We ran HSE06 on CoPt$_{2}$Ni$_{4}$ (#2) and found that its net spin moment is 0.93 μB/atom.